Calculated properties

NaCoF4 (Fdd2)
functional: r2SCAN+U
formation energy ΔEcp relative to the most competing phases: 58 meV per atom

HfI2Cl (Amm2)
functional: DFT-HSE06
formation energy ΔEcp relative to the most competing phases: 12 meV per atom

Fe2VF6 (C2/m)
functional: r2SCAN+U
formation energy ΔEcp relative to the most competing phases: 44 meV per atom

NaPbFe2O6 (Fm-3m)
functional: DFT-r2SCAN
formation energy ΔEcp relative to the most competing phases: 115 meV per atom
Fermi-level density of states: 0.23 per eV per atom